Formula & System & Theory & Remark & Result \\
\hline
4H-SiC(0001), with one OH on each top Si atom & ordered monolayer of the silanetriol C10H7F17O3Si (O-H* + R-Si(OH)3 → O-Si(OH)2R* + H2O, R = 1H,1H,2H,2H-perfluorodecyl) & optB88-vdW on rev-vdW-DF2 geometries & this kind of calculation missed its lab check; on the hexagonally stacked one of this polytype's two terraces; the silanes aren't cross-linked; at one density or more, the reference surface relaxed to a lower form & optimal packing density among 2.44, 3.05 and 3.49 (lowest energy per molecule) 2.44 molecules/nm² \\
bare W(110) & ordered monolayer of the phosphonic acid C11H23O3P (R-PO(OH)2 → RPO3H* + ½ H2, R = undec-10-enyl) & optB88-vdW on rev-vdW-DF2 geometries & this kind of calculation missed its lab check & optimal packing density among 3.54, 4.04 and 4.72 (lowest energy per molecule) 4.72 molecules/nm² \\